r²SCAN run on hexagonal Y3Ag3Si2Ge(10-10) slab (P-62m), 6.0 Å film finished: calculated energy gap = 0.00 eV
PBEsol run on cubic ZrRuRhGa(110) slab (F-43m), 6.6 Å film finished: density of states within about 0.2 eV of the Fermi energy = 0.647 states/eV per atom